Computed values

r²SCAN+rVV10 run on BeCO3 (beryllium carbonate) (P3121, No. 152) finished: mass density = 2.68 g/cm³, decomposition energy (negative if stable) = 20 meV atom⁻¹, cohesive energy per atom = 6.10 eV atom⁻¹
r2SCAN meta-GGA run on KLaS2 (potassium lanthanum sulfide) (R-3m, No. 166) finished: mass density = 3.45 g/cm³, cohesive energy per atom = 4.87 eV atom⁻¹
r2SCAN meta-GGA run on BaZrF6 (barium hexafluorozirconate) (Cmme, No. 67) finished: mass density = 4.74 g/cm³, decomposition energy (negative if stable) = 9 meV atom⁻¹, cohesive energy per atom = 5.77 eV atom⁻¹
r2SCAN meta-GGA run on LiMgAlH6 (P21) finished: formation energy from the elements = -0.23 eV atom⁻¹; vs measured: LiMgAlH6 (P321): formation enthalpy = -186.4 kJ/mol
r2SCAN meta-GGA run on Ba2ZnN2 (I4/mmm, No. 139) finished: formation energy from the elements = -0.61 eV atom⁻¹
r2SCAN meta-GGA run on BaSrGaTaO6 (F-43m, No. 216) finished: cell volume per atom = 12.7 A^3/atom
r2SCAN meta-GGA run on NaNi3O6 (Cm, No. 8) finished: mass density = 4.25 g/cm³, decomposition energy (negative if stable) = 21 meV atom⁻¹, cohesive energy per atom = 4.36 eV atom⁻¹, total density of states (TDOS) at EF = 0.46 per eV per atom
DFT (PBE) run on MgCrAs2 (I-42d) finished: mass density = 3.85 g/cm³, decomposition energy (negative if stable) = 337 meV atom⁻¹, cohesive energy per atom = 2.92 eV atom⁻¹, total density of states (TDOS) at EF = 0.44 per eV per atom
r2SCAN meta-GGA run on EuZrP2 (R-3m, No. 166) finished: net magnetization = 0.00 Bohr magnetons per atom
HSE06 hybrid DFT run on NaAuBr4 (P-42c) finished: calculated minimum direct band gap = 2.34 eV, mass density = 4.11 g/cm³, decomposition energy (negative if stable) = 9 meV atom⁻¹
TASK run on Na2SnCl4 (Imma, No. 74) finished: calculated min. direct gap minus Eg (TASK mGGA) = 0.17 eV
r2SCAN meta-GGA run on Au4IrO4 (I4/m, No. 87) finished: mass density = 8.21 g/cm³, cohesive energy per atom = 3.55 eV atom⁻¹, total density of states (TDOS) at EF = 0.143 per eV per atom
r2SCAN meta-GGA run on Cs2TlTaS4 (Cmc21, No. 36) finished: calculated minimum direct band gap = 3.09 eV
r2SCAN meta-GGA run on KBaBiHfO6 (F-43m, No. 216) finished: cell volume per atom = 14.5 A^3/atom
r²SCAN+D4 run on PSBr3 (Pa-3) finished: cell volume per atom = 31.2 A^3/atom
r²SCAN+U run on BaLa2NiO5 (Immm, No. 71) finished: cell volume per atom = 15.4 A^3/atom
r2SCAN meta-GGA run on Co2As3S3 (R3) finished: net magnetization = 0.00 Bohr magnetons per atom
r²SCAN+U+rVV10 run on Na3MnThCl9 (C2/m, No. 12) finished: calculated minimum direct band gap = 4.04 eV
r2SCAN meta-GGA run on ordered EuCd0.5Zn0.5 (Fm-3m, No. 225) finished: K0 = 36 GPa
r²SCAN+rVV10 run on Ti2N2BrCl (Pc, No. 7) finished: net magnetization = 0.00 Bohr magnetons per atom
r2SCAN meta-GGA run on LiMgAuSn (F-43m, No. 216), spin-paired calculation finished: formation energy from the elements = -0.42 eV atom⁻¹
r2SCAN meta-GGA run on LuOF (lutetium oxyfluoride) (Pca21, No. 29) finished: formation energy from the elements = -4.14 eV atom⁻¹
r²SCAN+rVV10 run on BiIn3Te6 (Pm, No. 6) finished: mass density = 6.20 g/cm³, cohesive energy per atom = 2.90 eV atom⁻¹
r2SCAN meta-GGA run on CaRh2Si2 (I4/mmm, No. 139) finished: mass density = 6.05 g/cm³, decomposition energy (negative if stable) = -117 meV atom⁻¹, total density of states (TDOS) at EF = 0.28 per eV per atom
r²SCAN+rVV10 run on Cs2CuMnF6 (I4/mmm, No. 139) finished: formation energy from the elements = -2.71 eV atom⁻¹
r²SCAN+U run on Fr2CoO3 (Cm) finished: formation energy from the elements = -1.31 eV atom⁻¹
r²SCAN+rVV10 run on W3Mo2Te6Cl6 (Cm, No. 8) finished: net magnetization = 0.00 Bohr magnetons per atom
DFT (PBE) run on CsBaCl3 (Cmcm) finished: calculated bandgap = 5.18 eV
DFT (PBE) run on InAs (indium arsenide) (P63/mmc, No. 194) finished: mass density = 6.53 g/cm³, decomposition energy (negative if stable) = 242 meV atom⁻¹, cohesive energy per atom = 2.64 eV atom⁻¹, total density of states (TDOS) at EF = 0.43 per eV per atom; vs measured: InAs (F-43m): cohesive energy = 2.82 eV per atom (enthalpy of atomisation); InAs (sphalerite, F-43m): density = 5.66 g/cm³
HSE06 hybrid DFT run on WCl3 (tungsten(III) chloride) (R-3, No. 148) finished: Heyd–Scuseria–Ernzerhof (HSE06) energy gap Eg = 3.28 eV
HSE06 hybrid DFT run on Lu3O4F (C2/c, No. 15) finished: calculated minimum direct band gap = 3.89 eV
r²SCAN+U run on LiCrTcO4 (Pmma, No. 51) finished: formation energy from the elements = -2.13 eV atom⁻¹